First-principles data

Q: What does HISS+SOC give for a (001) slab of CuIn₂Sb₂ [P2₁/c] (5.6 Å film)?
A: The work function is 4.07 eV.

Q: What does HSE06 give for Sc₄In₃N₇ [Imm2]?
A: The computed widest gap near the Fermi level is 2.211 eV and the computed gap between filled and empty levels is 2.211 eV.

Q: What does LDA give for a (100) slab of V₂IrTe₆ [C2/m] (9.6 Å film) (remark: doubtful: it includes the strain energy of another functional's geometry)?
A: The surface energy is 0.84 J/m2.

Task: estimate the r2SCAN result for a (112̄0) slab of Hf₄InGaN₂ [P6̄m2] (8.0 Å film).
Answer: work function 3.40 eV

Q: What does r2SCAN give for a (010) slab of AgInSe₂ (silver indium selenide) [Pna2₁] (17.1 Å film)?
A: The ionization energy is 5.74 eV.

Q: What does PBEsol give for neutral antisite Ni on the Si sublattice (Ni_Si) in Ni₆BSi₂ [P31m] (27-atom cell, from the pure elements)?
A: The defect formation energy is 2.06 eV.

Task: estimate the HSE06 result for the (001) surface of Mn2Ni4Zn3 [C2/m] (7.4 Å film).
Answer: computed band gap 0.00 eV

Task: estimate the LDA result for a neutral Te vacancy defect (Vac_Te) (site 3 of 3) in Pb₄Cd₂Se₃Te₃ [Cm] (36-atom cell, from the pure elements) (remark: doubtful: it includes the strain energy of another functional's geometry).
Answer: defect formation energy 2.07 eV